Simulation summary

| formula | symmetry | system | method | remark | result |
|---|---|---|---|---|---|
| cubic Y$_2$O$_3$ | No. 206 | substitutional N on the O site (N$_\text{O}$), net spin moment: 1 μB for charge +4, 2 μB for charge +3, metastable defect configuration for charge +3 | HSE06 | it has rearranged away from the named sites; one charge is never the lowest (negative U); a lower electronic state was found; such values missed their lab check | relaxation energy (charge +4, from the geometry of charge +3) 1.06 eV; Huang Rhys factor (charge +4, from the geometry of charge +3) 31; effective phonon energy (charge +4, along the +4/+3 configuration coordinate) 29 meV; relaxation energy (charge +3, from the geometry of charge +4) 1.08 eV; Huang Rhys factor (charge +3, from the geometry of charge +4) 30; effective phonon energy (charge +3, along the +4/+3 configuration coordinate) 30 meV |
| 3C-SiC | F-43m | Sc on Si's site, net spin 1 μB at charge 0 and 0 μB at charge -1 | DD-r2SCAN | such values missed their lab check | relaxation energy (charge 0, from the geometry of charge -1) 0.44 eV; Huang Rhys factor (charge 0, from the geometry of charge -1) 8.1; effective phonon energy (charge 0, along the 0/-1 configuration coordinate) 48 meV; relaxation energy (charge -1, from the geometry of charge 0) 0.52 eV; Huang Rhys factor (charge -1, from the geometry of charge 0) 9.3; effective phonon energy (charge -1, along the 0/-1 configuration coordinate) 51 meV |
| α-Al2O3 | R-3c | La on Al's site next to a vacancy of O, net spin 1 μB at charge +1 and 0 μB at charge 0 | DD-r2SCAN | such values missed their lab check | relaxation energy (charge +1, from the geometry of charge 0) 1.49 eV; Huang Rhys factor (charge +1, from the geometry of charge 0) 27; effective phonon energy (charge +1, along the +1/0 configuration coordinate) 48 meV; relaxation energy (charge 0, from the geometry of charge +1) 1.45 eV; Huang Rhys factor (charge 0, from the geometry of charge +1) 25; effective phonon energy (charge 0, along the +1/0 configuration coordinate) 48 meV |
| InGaZnO4 | P2/m | Hf on In's site next to a vacancy of Ga, with its cations ordered, on the In site with 6 O neighbours at a mean 2.19 Å, net spin 1 μB at charge +1 and 2 μB at charge 0, in a metastable form at charge +1 | DD-r2SCAN | may be a broken-symmetry spin state; one charge is never the lowest (negative U); such values missed their lab check | relaxation energy (charge +1, from the geometry of charge 0) 0.98 eV; Huang Rhys factor (charge +1, from the geometry of charge 0) 31; effective phonon energy (charge +1, along the +1/0 configuration coordinate) 27 meV; relaxation energy (charge 0, from the geometry of charge +1) 1.26 eV; Huang Rhys factor (charge 0, from the geometry of charge +1) 37; effective phonon energy (charge 0, along the +1/0 configuration coordinate) 30 meV |
| beta-Ga$_2$O$_3$ | No. 12 | defect pair of an O vacancy and substitutional Al on the Ga site (V$_\text{O}$–Al$_\text{Ga}$), CN(O site) = 3 Ga at 1.91 Å on average, CN(Ga site) = 6 O at 2.00 Å on average, total moment 1 μ_B in the +1 charge state and 0 μ_B in the 0 charge state, using the metastable structure of the 0 charge state | HISS | one charge is never the lowest (negative U); the pair isn't bound at some charges; such values missed their lab check | relaxation energy (charge +1, from the geometry of charge 0) 2.19 eV; relaxation energy (charge 0, from the geometry of charge +1) 1.49 eV |
| Si2N2O | Cmc21 | Ge on Si's site, net spin 0 μB at charge 0 and 1 μB at charge -1 | HSE06 | one charge is never the lowest (negative U); such values missed their lab check | relaxation energy (charge 0, from the geometry of charge -1) 2.29 eV; Huang Rhys factor (charge 0, from the geometry of charge -1) 61; effective phonon energy (charge 0, along the 0/-1 configuration coordinate) 35 meV; effective phonon energy (charge -1, along the 0/-1 configuration coordinate) 37 meV; emission width at 0 K (hole capture at charge -1) 0.72 eV |
| β-Si$_3$N$_4$ | - | defect pair of substitutional Ge on the Si site and substitutional C on the Si site (Ge$_\text{Si}$–C$_\text{Si}$), net spin moment: 0 μB for charge -2, 1 μB for charge -3, metastable defect configuration for charge -2 | r2SCAN | one charge is never the lowest (negative U); such values missed their lab check | relaxation energy (charge -2, from the geometry of charge -3) 1.42 eV |
| zinc-blende GaAs | F-43m | As on Ga's site next to a vacancy of Ga, net spin 0 μB at charge -1 and 1 μB at charge -2 | DD-r2SCAN | such values missed their lab check | relaxation energy (charge -1, from the geometry of charge -2) 0.17 eV; Huang Rhys factor (charge -1, from the geometry of charge -2) 9.5; effective phonon energy (charge -1, along the -1/-2 configuration coordinate) 17 meV; relaxation energy (charge -2, from the geometry of charge -1) 0.16 eV; Huang Rhys factor (charge -2, from the geometry of charge -1) 9.4; effective phonon energy (charge -2, along the -1/-2 configuration coordinate) 16 meV |
| rutile SnO2 | P42/mnm | vacancy of Sn, net spin 1 μB at charge -3 and 0 μB at charge -4 | HSE06 | an unsure charge correction; such values missed their lab check | relaxation energy (charge -3, from the geometry of charge -4) 0.94 eV; Huang Rhys factor (charge -3, from the geometry of charge -4) 26; effective phonon energy (charge -3, along the -3/-4 configuration coordinate) 29 meV; relaxation energy (charge -4, from the geometry of charge -3) 1.34 eV; Huang Rhys factor (charge -4, from the geometry of charge -3) 37; effective phonon energy (charge -4, along the -3/-4 configuration coordinate) 32 meV |
| baddeleyite-type HfO$_2$ | - | defect pair of a H interstitial and substitutional W on the Hf site (H$_\text{i}$–W$_\text{Hf}$), net spin moment: 2 μB for charge +1, 1 μB for charge 0, metastable defect configuration for charge +1 | HSE06 | a lower electronic state was found; such values missed their lab check | relaxation energy (charge +1, from the geometry of charge 0) 2.92 eV; relaxation energy (charge 0, from the geometry of charge +1) 2.35 eV |
| monoclinic ZrO$_2$ | - | N interstitial (N$_\text{i}$), M$_{tot}$ = 0 μ_B at q = -1, M$_{tot}$ = 1 μ_B at q = -2 | DD-r2SCAN | a lower electronic state was found; one charge is never the lowest (negative U); such values missed their lab check | relaxation energy (charge -1, from the geometry of charge -2) 3.36 eV |
| wurtzite AlN | P63mc | Ca on Al's site next to a vacancy of Al, net spin 2 μB at charge -2 and 1 μB at charge -3, in a metastable form at charge -2 | HISS | the pair isn't bound at some charges; such values missed their lab check | relaxation energy (charge -2, from the geometry of charge -3) 0.86 eV; Huang Rhys factor (charge -2, from the geometry of charge -3) 13; effective phonon energy (charge -2, along the -2/-3 configuration coordinate) 57 meV; relaxation energy (charge -3, from the geometry of charge -2) 0.91 eV; Huang Rhys factor (charge -3, from the geometry of charge -2) 13; effective phonon energy (charge -3, along the -2/-3 configuration coordinate) 61 meV |